With HSE12s+SOC, we obtain for a (11-20)-oriented surface of SrPtZn (space group P-6m2, hexagonal) (d_slab = 4.3 Å) a calculated VBM–CBM gap of 0.00 eV.
Calculations on La4N2O (space group R-3m, rhombohedral) with DFT (PBEsol) yield a ΔE_f of -1.68 eV atom⁻¹.